Simulation summary

Formula & Symmetry & Case & Theory & Remark & Result \\
\hline
splitting of surface-bound NH into adsorbed hydrogen and nitrogen atoms on Ni/Si-terminated NiSi(111) & - & - & harmonic transition-state theory on RPBE//rev-vdW-DF2 & - & log10 of the forward rate constant in s⁻¹ at 200 °C -1.1; log10 of the forward rate constant in s⁻¹ at 300 °C 1.4; log10 of the forward rate constant in s⁻¹ at 400 °C 3.1; log10 of the backward rate constant in site⁻¹ s⁻¹ at 300 °C and unit coverages 2.3 \\
gas-phase reaction Al(CH3CH(CH2)CH3)2(CH3) → AlH(CH3CH(CH2)CH3)(CH3) + CH3C(CH2)CH3 & - & - & transition-state theory on PBE0-D3(BJ) with Lindemann falloff & the same calculation in ωB97M-V missed its lab check on main-group rates; the saddle lies below the separated products & log10(k/s⁻¹) at 300 °C and 100 Pa N2 3.5 \\
gas-phase reaction BH2OCH(CH2N(CH3)2)(CH3) → BH2OCHCH2N(CH3)2 + CH3 & - & - & PBE0-D3(BJ) & not checked against measurements & reaction enthalpy ΔrH at T = 298 K 333.7 kJ mol⁻¹; ΔrS(298 K, 1 bar) 176 J/(mol K) \\
reaction CHBr2(g) + e⁻ → CHBr⁺(g) + Br⁻(g) + e⁻ & - & - & CCSD(T)//ωB97X-D3(BJ) & not checked against measurements & Eth (thermochemical, 0 K) 8.62 eV \\
clean (110) surface of molybdenum & - & 1,2,4-triazole adsorbed, 1.12 nm² supercell & RPBE//r2SCAN+rVV10 & not checked against measurements & molecular E_ads, negative for exothermic adsorption -0.77 eV \\
cubic diamond (C) & - & substitutional Al dopant (Al_C), spin magnetic moments of 2 and 1 μB in charge states +1 and 0, respectively & HISS & such values missed their lab check & lattice relaxation energy in charge state +1, starting from the relaxed structure of charge state 0 0.22 eV; Huang–Rhys factor S for relaxation in charge state +1 from the geometry of charge state 0 2.6; energy of the effective phonon mode at charge +1, 1D configuration coordinate for the +1/0 transition 85 meV; lattice relaxation energy in charge state 0, starting from the relaxed structure of charge state +1 0.31 eV; Huang–Rhys factor S for relaxation in charge state 0 from the geometry of charge state +1 2.7; energy of the effective phonon mode at charge 0, 1D configuration coordinate for the +1/0 transition 117 meV \\
bare C54-TiSi2(001) & - & reaction Hf(NMe2)4 → C8H23HfN4* + H* (by C-H scission; Hf(NMe2)4 = tetrakis(dimethylamido)hafnium) at a full inhibitor layer of butylphosphonic acid (bound by BuPO3H2 → PC4H10O3* + H*; 3.8 per nm²), 1.57 nm² cell & rev-vdW-DF2//r2SCAN+rVV10 & not checked against measurements; an unconfirmed saddle; the slab has a lower form & energy of the transition state with respect to the separated reactants 1.04 eV; activation barrier from the adsorbed state 1.77 eV; ETS(inhibited) − ETS(uninhibited), each at its best site 3.30 eV \\
SiO2 & - & primary knock-on oxygen atom, α-quartz phase, one run, 35.7 eV primary knock-on atom with 2 bonds to Si, 180 atoms, T = 0 K, initial velocity along [-0.37 -0.63 1 -0.83] at 23° to one of its bond vectors, aimed 0.6 Å off the Si atom 1.5 Å ahead & PBEsol on r2SCAN geometries & not checked against measurements & excess potential energy ΔE_pot over the pristine lattice at the trajectory's highest-energy snapshot 23.43 eV \\
uncovered Ru(0001) surface & - & reaction Me* → CH2* + H* (ligand's decomposition on a metal; following CH4 → Me* + H), 1.01 nm² surface cell & r2SCAN+rVV10 & - & ZPE contribution to the activation energy -0.13 eV; ΔE_ZPE of the reaction -0.14 eV \\
BF3 adsorbate on a substrate-free MoS2 monolayer & - & associative (non-dissociative) adsorption at 0.72 nm⁻² & r2SCAN+rVV10 & - & total Bader charge summed over the adsorbate atoms, net of nuclear charge -0.04 e; adsorption-induced change in vacuum level, ΔE_vac 0.07 eV \\
unsupported 8-cation-layer Hf0.5Zr0.5O2 (100) slab cleaved from the tetragonal P42/nmc phase & - & indices defined for lattice constants 3.6, 3.6, 5.2 Å, hafnium and zirconium occupying alternate planes, double-sided adsorption with 4 H2O per side in a 37 Å² cell & r2SCAN+rVV10 & this method missed its lab check & surface energy (mean of both faces, relative to the crystal and free H2O at 0 K) -0.51 J/m2 \\
gas-phase dissociation WO(NMe2)⁺ → W(NMe2) + O⁺ & - & - & ωB97M-V//ωB97X-D3(BJ) & not checked against measurements; a ground state's spin is unsure; spin-contaminated & 0 K dissociation energy 13.73 eV \\
non-crystalline HfO2 with 6.7 surface OH groups per square nanometer & - & reaction O-H* + Ru(EtCp)2 → O-Ru(EtCp)* + EtCpH (Ru(EtCp)2 = bis(ethylcyclopentadienyl)ruthenium), in-plane cell area 1.19 nm², pressure of the gas 10 Pa & transition-state theory on r2SCAN+rVV10 & this method missed its lab check on sticking probabilities; crowded by its periodic images; one patch of a glass that a learned potential made & log10(r_net / s⁻¹) per site at 150 °C, competing reactions neglected -13.1; log10(r_net / s⁻¹) per site at 250 °C, competing reactions neglected -8.9; log10(r_net / s⁻¹) per site at 350 °C, competing reactions neglected -7.6; log10(r_net / s⁻¹) per site at 450 °C, competing reactions neglected -6.8 \\
SiGe (F-43m) with B on 3.7% of the Ge sites (8.7×10²⁰ cm⁻³) & - & ordered alloy, periodic array of neutral dopants, at the undoped r2SCAN lattice, no spin-orbit coupling & TASK on r2SCAN geometries & not checked against measurements & Fermi velocity relative to that of the undoped band, corrected for supercell zone folding 0.99; band-unfolding weight on the Fermi surface 99 %; relative B weight in the band's Fermi-surface states 1.7 %; contribution of the replaced host atom to the band at the Fermi surface before doping 2.2 % \\
Sc-doped wurtzite GaN with Sc on 8.33% of cation sites & - & ε = +1% (biaxial), (0001) film, Ga44Sc4N48 SQS supercell, collective wurtzite-to-wurtzite inversion via the layered-hexagonal geometry & DFT-PBEsol & - & spontaneous polarisation along c, taken as half the switched charge 126.1 μC cm⁻² \\
monoclinic ZrO2 & P21/c & Al on Zr's site next to interstitial H, charge -2, C1 symmetry, local vibrational mode: the highest of 3 & RPBE at r2SCAN's lattice & - & harmonic mode frequency ω (72-site supercell, Brillouin zone sampled at one point) 1448 cm-1 \\
oxygen monovacancy in the near-interface region of nitrogen-incorporated SiO2 on the 4H-SiC polar faces & - & 0.4 Å into the amorphous SiO2 from interface 1, the Si face, (0001), of 4H-SiC against nitrided SiO2, total charge 0, reaction: Si-Si + H2 → Si-H + H-Si & r2SCAN + transition-state theory with a kT/h prefactor & one path at one site in one model; may include a change elsewhere in the stack; not checked against measurements & log₁₀ of the forward reaction rate (s⁻¹) including zero-point energy at 125 °C -10.9; log₁₀ of the forward reaction rate (s⁻¹) including zero-point energy at 400 °C -0.9; zero-point-corrected log10 of the reverse reaction rate in s⁻¹ at 125 °C -13.4; zero-point-corrected log10 of the reverse reaction rate in s⁻¹ at 400 °C -2.4 \\
hydroxylated α-Al2O3 (0001) facet with bridge-bonded OH at a surface concentration of 15.3/nm² & - & surface O atom (bonded to H and 2 Al, and to Hf of the adsorbate; donating 2 H bonds to O; level with the adsorbate-free surface's top heavy atom; one of 2 alike) beside the adsorbed product of the step O-H* + HfCl4 → O-HfCl3* + HCl, coverage 0.73 × 10¹⁴ cm⁻² & HSE06 ΔSCF on r2SCAN+rVV10 geometries & its lab check passed, but had no case like this; the product may have lower forms & O 1s BE (vs. E_vac of the adsorbate-free surface, one-point calibration to experiment) 535.95 eV; ΔBE(O 1s) vs. the substrate peak 1.80 eV \\
MoSi2 & I4/mmm, No. 139 & C11b-type, sheared along [100] on the (011) plane, remaining stresses relaxed to zero & RPBE & not checked against measurements; in r2SCAN an instability sets in before the peak & critical engineering shear strain at the stress peak 17.5 % \\
oxygen vacancy in amorphous Ga2O3 & - & model 6 (180 atoms/cell) & HSE06 + transition-state theory with r2SCAN prefactors & a learned potential made the glass; not checked against measurements; corrected for the glass's own relaxation & activation energy for defect diffusion (charge +2, 100–400 °C) 1.67 eV; log10 D0 (cm²/s), q = +2, 100–400 °C -1.7 \\
bare RuAl(110) & - & surface Al atom (bonded to 6 Ru and 3 Al, and to 2 C and W of the adsorbate; 0.1 Å below the adsorbate-free surface's top heavy atom) beside intact adsorbed W(CO)6, coverage 1.00 per nm² & r2SCAN ΔSCF on r2SCAN+rVV10 geometries & its lab check passed, but had no case like this; at best metastable, as a reacted form is lower & ΔBE(Al 2p3/2) vs. the substrate peak 0.82 eV; initial-state Al 2p3/2 chemical shift referenced to the substrate signal 0.82 eV; core-hole screening contribution to the Al 2p3/2 BE shift relative to the substrate signal 0.00 eV \\
H/Si(110) (H-capped everywhere but the reacting site) & - & band of the bend of SiH bonded to three Si (6 modes per cell) at the reacting site before the step SiHCl3(g) → SiCl3* + H* (at two bonded surface atoms (bare Si and bare Si)), cell area 1.3 nm² & r2SCAN+rVV10 & - & intensity-weighted ⟨ν̃_harm⟩ 624 cm-1; harmonic frequency of the deuterated isotopologue (D replacing H) 466 cm-1 \\
W2N & I41/amd & randomly placed H atoms on N sites, 6.2 per 100 lattice sites, or 19% of the N sites & r2SCAN on PBEsol geometries & - & approx. W share of PDOS(EF) 95 %; approx. N share of PDOS(EF) 5 %; approx. H share of PDOS(EF) 0.0 % \\
H2SO4-assisted Si-O hydrolysis step in aqueous etching of SiO2 (modeled by the SiF3-OSi(OH)3 cluster) & - & microsolvated by 3 additional H2O, c(preassociated etchant) = 1 mol/L, associative path & ωB97M-V/C-PCM//B3LYP-D4 & this method missed its lab check & ΔG‡ at 25 °C (maximum rise in G from the reactants or any prior minimum) 64.0 kJ mol⁻¹; log10 of the per-bond transition state theory rate in s⁻¹ at 25 °C with 1 M preformed etchant complex 1.6 \\
gaseous GaH(OMe)⁻ & - & singlet, anion of: hydrido(methoxo)gallium & ωB97X-D3(BJ) & - & Ga–H distance (center to ligand) 1.743 Å; internuclear separation R(Ga–O) 1.905 Å; θ_H-Ga-O 95 ° \\
gas-phase dissociation TiF4(NMe3) → TiF3(NMe3) + F & - & - & r2SCAN-D4//ωB97X-D3(BJ) & not checked against measurements & ΔE_diss(0 K) 5.86 eV \\
ZrB2 & P6/mmm, No. 191 & Ni impurity, chemical-potential range limited by precipitation of the pure elements or by vacancies forming spontaneously, without other compounds as competing phases & RPBE on r2SCAN geometries & the same calculation in r2SCAN missed its lab check; may not be converged with the cell's size; this route is in doubt & activation energy for Zr-vacancy-mediated diffusion at equilibrium under Zr-rich conditions, referenced to the most stable site 12.91 eV; equilibrium activation energy for diffusion by the Zr vacancy mechanism, relative to its most stable site (B-rich limit) 6.10 eV \\
amorphous oxide of In and Zn in the atomic ratio 2:1 & - & Zn atom (neighbours O at 2.05, 2.11, 2.13, 2.13 and 2.15 Å; nearest metal In at 2.92 Å; 2.95 Å from the defect) at interstitial H (charge +1; as a hydroxyl; nearest metals Zn at 2.7 Å, In at 2.7 Å, In at 2.9 Å, Zn at 3.0 Å and In at 3.2 Å) & LAK ΔSCF on r2SCAN geometries & not checked against measurements; a learned potential made the glass; without the cell's charged background, about 0.2 eV higher per unit of positive charge & Zn 2p core-level binding energy shift relative to the Zn average in the defect-free film 0.26 eV \\
bare W(110) & - & ordered monolayer of the phosphonic acid C2H7O3P (R-PO(OH)2 → RPO3H* + ½ H2, R = ethyl), 3.54 molecules per nm², 1 per cell & r2SCAN+rVV10 on rev-vdW-DF2 geometries & this kind of calculation missed its lab check; such changes were mostly too negative & change in work function after coating (Δφ) -2.23 eV \\
F-43m SiGe containing 8.7×10²⁰ cm⁻³ of C_Ge defects (3.7% of Ge sites) & - & neutral dopants arranged periodically in an ordered alloy, fixed undoped r2SCAN cell, without spin-orbit interaction & LAK on r2SCAN geometries & not checked against measurements & shift of the lowest split CBM level upon doping -0.071 eV; spectral weight (split conduction band edge, lowest level) 71 %; doping-induced energy shift of the second level from the bottom of the split CB edge manifold 0.040 eV; spectral weight (split conduction band edge, 2nd-lowest level) 23 % \\
tetragonal (P42/nmc) ZrO2 with Ga on 6.25% of the cation sites and V on 6.25% of the cation sites & - & stress-free, one quasi-random Zr28Ga2V2O64 cell & DFT (LDA) & not checked against measurements; the tetragonal cell is distorted, and is tetragonal only on average & smallest pseudocubic lattice constant 5.025 Å; intermediate edge length of the pseudocubic cell 5.040 Å; length of the longest pseudocubic cell edge 5.143 Å \\
the gas-phase reaction GaCl2(iPr-amd) → GaCl2 + iPr-amd & - & iPr-amd: N,N'-diisopropylacetamidinato & a collision-limit estimate on ωB97M-V//PBE0-D3(BJ) & not checked against measurements & maximum possible log10 k∞ at 200 °C, k∞ in s⁻¹ -25.1; maximum possible log10 k∞ at 300 °C, k∞ in s⁻¹ -17.1; maximum possible log10 k∞ at 400 °C, k∞ in s⁻¹ -11.5 \\